SevenNet-0 (machine-learned potential) predicts that Ba3LaO4 (space group C2/m) has a lowest optical-branch frequency at the BZ center (negative for an imaginary mode) of 54.77 cm⁻¹.

SevenNet-0 (machine-learned potential) gives Ta₃Si (space group I-4, #82) an E_form of -0.45 eV/atom. When Ta3Si (P42/n) is measured, the formation enthalpy is -154 kJ/mol, or -0.399 eV/atom (298 K).

BLYP+SOC predicts that a (010)-oriented CsNa₂H₃ surface (space group Immm, #71) (film 9.5 angstroms in thickness) (remark: doubtful: it includes the strain energy of another functional's geometry) has a surface energy per unit area of 0.14 J/m^2.

r²SCAN gives a (0001)-oriented Pt₂Au surface (space group P-3m1, #164) (film 13.9 angstroms in thickness) a work function φ of 5.90 eV.

r2SCAN+rVV10 gives Fe replacing Ru (Fe_Ru) in WRuNi₂ (space group I-4m2, #119) (1 out of 8) a near-Fermi-level density of states (DOS, window half-width ≈ 0.4 eV) of 0.896 states/eV per atom, a spin polarization near the Fermi level of -7.56 %, a total magnetization of the cell of 2.586 μB and a highest spin moment of any atom of 2.589 μB.

PBEsol gives a (110)-oriented Hf₂CN surface (space group P4/nmm, #129) (film 4.6 angstroms in thickness) a work function φ of 2.63 eV.

vdW-DF3-opt1 gives the (100) surface of BaBiS2F (space group P4/nmm) (6.3 Å film) an E_vac − E_CBM of 4.23 eV.

HSEsol gives the (100) surface of Ti2RuCoSi2 (space group Pmn21) (7.6 Å film) a near-Fermi-level density of states (DOS, window half-width ≈ 0.2 eV) of 0.456 states/eV per atom.

PBEsol gives Pt replacing Ni (Pt_Ni) (next to 10 Ni and 2 Rh) in RhNi₇ (space group Fm-3m, #225) (1 out of 28) a near-Fermi-level density of states (DOS, window half-width ≈ 0.4 eV) of 1.522 states/eV per atom, a spin polarization near the Fermi level of -51.32 %, a total magnetization of the cell of 20.84 μB and a highest spin moment of any atom of 0.804 μB.

PET-OMat-S (machine-learned potential) predicts that a neutral Al antisite on the Ga site (Al_Ga) in a sheet of GaAlSe₃ (30-atom cell, chemical potentials of the pure elements) has a ΔE_f of -0.66 eV.

PBEsol gives O replacing F (O_F) (next to 1 Al) in Na₂MgAlF₇ weberite (1 out of 28) a substitutional energy of 4.16 eV.

r²SCAN predicts that TaRuRhGe (space group I-4m2, #119) has an E_form of -0.48 eV/atom.

HISS gives Nb₅W₃ (space group Cmmm, #65) a near-Fermi-level density of states (DOS, window half-width ≈ 0.4 eV) of 0.771 states/eV per atom.

HSE03 gives a (100)-oriented CaAg₂GeSi surface (space group I4mm, #107) (film 4.3 angstroms in thickness) a near-Fermi-level density of states (DOS, window half-width ≈ 0.2 eV) of 0.461 states/eV per atom.

HSE06+D3(BJ) predicts that HfZr3S6Se2 (space group P2/m) has a calculated width of the largest electronic gap close to E_F of 1.078 eV, a calculated energy of the lowest unoccupied state relative to the highest occupied state of 1.078 eV, a polycrystalline shear modulus in the Voigt-Reuss-Hill approximation of 32.17 GPa, a VRH Young's modulus of 77.94 GPa and a Hill-averaged Poisson ratio of 0.211.

HSE06 gives O replacing S (O_S) (2-fold site) in NaBS₂ (space group R-3c, #167) (1 out of 24) a calculated width of the largest electronic gap close to E_F of 3.634 eV and a calculated energy of the lowest unoccupied state relative to the highest occupied state of 3.634 eV.